First-principles data

* Ni on an Al site at the Σ9 (221)[1-10] symmetric tilt grain boundary of CsCl-structured NiAl, segregation site: Al, 0.2 Å from the GB plane, GB area per antisite atom 0.74 nm²: r2SCAN (remark: not checked against measurements) segregation energy from substitutional solution in the NiAl bulk (negative when the solute is bound) -0.28 eV